First-principles data

InAgGeSe4 (I-4, #82), holes in the valence band by r2SCAN with spin–orbit coupling -> Seebeck coefficient at 300 K (doping 1e+18 per cm³) 499 μV/K, Seebeck coefficient at 300 K (doping 1e+19 per cm³) 319 μV/K, Seebeck coefficient at 300 K (doping 1e+20 per cm³) 214 μV/K, Seebeck coefficient at 300 K (doping 1e+21 per cm³) 135 μV/K
InNaO2 (R-3m, #166), holes in the valence band by r2SCAN with spin–orbit coupling -> Seebeck coefficient at 300 K (doping 1e+18 per cm³) 840 μV/K, Seebeck coefficient at 300 K (doping 1e+19 per cm³) 642 μV/K, Seebeck coefficient at 300 K (doping 1e+20 per cm³) 444 μV/K, Seebeck coefficient at 300 K (doping 1e+21 per cm³) 253 μV/K
ordered Hg0.5Cd0.5Se0.5S0.5 (R3m, #160), electron transport by HSE06 with spin–orbit coupling -> Seebeck coefficient at 300 K (doping 1e+18 per cm³) -172 μV/K, Seebeck coefficient at 300 K (doping 1e+19 per cm³) -55 μV/K
TaAg3Te2Se2 (Cmm2, #35), electron transport by HSE06 with spin–orbit coupling -> Seebeck coefficient at 300 K (doping 1e+18 per cm³) -577 μV/K, Seebeck coefficient at 300 K (doping 1e+19 per cm³) -382 μV/K, Seebeck coefficient at 300 K (doping 1e+20 per cm³) -208 μV/K, Seebeck coefficient at 300 K (doping 1e+21 per cm³) -66 μV/K
YRh3C (Pm-3m), holes by r2SCAN with spin–orbit coupling (remark: The undoped crystal's own electrons and holes change the coefficient by 10 μV/K or more up to 10²⁰ per cm³ at 300 K, up to 10²¹ at 600 K and up to 10²¹ at 900 K, and the second set's often at heavier doping and lower temperature too. Those values, of which some even have their sign reversed, hang on the overlap, and on giving electrons and holes the same relaxation time. r2SCAN can close a real gap. HSE06 gives these bands no gap) -> Seebeck coefficient at 300 K (doping 1e+18 per cm³) -10 μV/K, Seebeck coefficient at 300 K (doping 1e+19 per cm³) -10 μV/K, Seebeck coefficient at 300 K (doping 1e+20 per cm³) -9 μV/K, Seebeck coefficient at 300 K (doping 1e+21 per cm³) 23 μV/K
ordered Ga0.75Al0.25P (I-42m, #121), electron transport by r2SCAN with spin–orbit coupling -> Seebeck coefficient at 300 K (doping 1e+18 per cm³) -524 μV/K, Seebeck coefficient at 300 K (doping 1e+19 per cm³) -328 μV/K, Seebeck coefficient at 300 K (doping 1e+20 per cm³) -147 μV/K, Seebeck coefficient at 300 K (doping 1e+21 per cm³) -43 μV/K
MoAl6Cd4O16 (I-43m, #217), electron transport by HSE06 with spin–orbit coupling -> Seebeck coefficient at 300 K (doping 1e+18 per cm³) -408 μV/K, Seebeck coefficient at 300 K (doping 1e+19 per cm³) -217 μV/K, Seebeck coefficient at 300 K (doping 1e+20 per cm³) -70 μV/K
Na3BO3 (P21/c, #14), electron transport by HSE06 with spin–orbit coupling -> Seebeck coefficient at 300 K (doping 1e+18 per cm³) -408 μV/K, Seebeck coefficient at 300 K (doping 1e+19 per cm³) -217 μV/K, Seebeck coefficient at 300 K (doping 1e+20 per cm³) -70 μV/K
ZnCaO2 (P3121, #152), holes in the valence band by HSE06 with spin–orbit coupling (remark: The holes are so heavy that they may hop rather than move in bands, which the calculation assumes) -> Seebeck coefficient at 300 K (doping 1e+18 per cm³) 796 μV/K, Seebeck coefficient at 300 K (doping 1e+19 per cm³) 598 μV/K, Seebeck coefficient at 300 K (doping 1e+20 per cm³) 401 μV/K, Seebeck coefficient at 300 K (doping 1e+21 per cm³) 212 μV/K
BiSrBS4 (C2/m, #12), electron transport by r2SCAN with spin–orbit coupling -> Seebeck coefficient at 300 K (doping 1e+18 per cm³) -630 μV/K, Seebeck coefficient at 300 K (doping 1e+19 per cm³) -431 μV/K, Seebeck coefficient at 300 K (doping 1e+20 per cm³) -235 μV/K, Seebeck coefficient at 300 K (doping 1e+21 per cm³) -54 μV/K
ZnCa2Sb2 (Cmc21, #36), holes in the valence band by r2SCAN with spin–orbit coupling (remark: The undoped crystal's own electrons and holes change the coefficient by 10 μV/K or more up to 10¹⁸ per cm³ at 600 K and up to 10¹⁹ at 900 K, and the second set's often at heavier doping and lower temperature too. Those values, of which some even have their sign reversed, hang on the gap, and on giving electrons and holes the same relaxation time. r2SCAN usually makes a gap too narrow. HSE06 gives these bands a gap of 0.49 eV) -> Seebeck coefficient at 300 K (doping 1e+18 per cm³) 344 μV/K, Seebeck coefficient at 300 K (doping 1e+19 per cm³) 171 μV/K, Seebeck coefficient at 300 K (doping 1e+20 per cm³) 69 μV/K
apatite Ca5P3O12F, holes in the valence band by HSE06 with spin–orbit coupling (remark: The holes are so heavy that they may hop rather than move in bands, which the calculation assumes) -> Seebeck coefficient at 300 K (doping 1e+18 per cm³) 734 μV/K, Seebeck coefficient at 300 K (doping 1e+19 per cm³) 536 μV/K, Seebeck coefficient at 300 K (doping 1e+20 per cm³) 338 μV/K, Seebeck coefficient at 300 K (doping 1e+21 per cm³) 148 μV/K